Computed values

* Tb2MgNi2Cd2 in Cmmm, (061) face, no spin: r2SCAN surface energy γ 1.05 J m⁻²
* Y16Rh15Sn in Fm-3m, (331) face: r2SCAN surface energy γ 1.35 J m⁻²
* Mg4Hg11CrS16 in I-42m, (321) face: r²SCAN+rVV10 surface energy γ 0.53 J m⁻²
* ScRhSb in F-43m, (110) face: r2SCAN surface energy γ 1.29 J m⁻²
* ScTi7Al24 in P4/mmm, (100) face: r2SCAN surface energy γ 1.83 J m⁻²
* CaFe4B4 in P42/n, (120) face: r2SCAN surface energy γ 2.13 J m⁻²
* Zr3WN6 in Ia-3, (111) surface: r2SCAN surface energy γ 1.19 J m⁻²
* UPt8 in I4/mmm, (301) face: r²SCAN+rVV10 surface energy γ 1.99 J m⁻²
* BaHf7RuO16 in P1, (001) face: r2SCAN (remark: may be polar) surface energy γ 1.25 J m⁻²
* Ba8V7O22 in C2/m, (001) face: r²SCAN+U+rVV10 surface energy γ 0.70 J m⁻²
* eta-Hf4Zn2N, (110) face: r²SCAN+rVV10 surface energy γ 2.35 J m⁻²
* Sc4SbS3 in P63/mmc, (10-11) face: r2SCAN surface energy γ 0.95 J m⁻²
* La2YO3 in C2/m, (10-1) face: r²SCAN+rVV10 surface energy γ 1.09 J m⁻²
* Bi3Cd5O12 in P-62m, (11-20) face: r2SCAN surface energy γ 0.77 J m⁻²
* Nb5Ru in Cmmm, (131) face: r2SCAN surface energy γ 2.44 J m⁻²
* BiCu3Se4 in I-42m, (110) face: r2SCAN surface energy γ 0.30 J m⁻²
* LiCdInSe3 in P21, (201) face: r²SCAN+rVV10 surface energy γ 0.47 J m⁻²
* Ag2HgGeSeS3 in P1, (100) face: r²SCAN+rVV10 surface energy γ 0.40 J m⁻²
* RhZn8Si7Sb16 in I-4, (100) face: r2SCAN surface energy γ 0.63 J m⁻²
* SrSiTeO6 in P312, (2-1-12) surface: r²SCAN+rVV10 surface energy γ 1.19 J m⁻²
* SrPt4As6 in C2/c, (010) face: r2SCAN surface energy γ 1.22 J m⁻²
* PrPd2Cu3 in Imm2, (101) face: r2SCAN surface energy γ 1.31 J m⁻²
* HoZr3Ir2 in Fd-3m, (331) face: r2SCAN surface energy γ 1.59 J m⁻²
* Cu2CdSnTe3Se in Cm, (001) face: r2SCAN surface energy γ 0.27 J m⁻²